First-principles data

Q: What does HSE give for MgZr2Al (P4/mmm) (remark: doubtful: it includes the strain energy of another functional's geometry)?
A: The formation enthalpy is -0.25 eV/atom.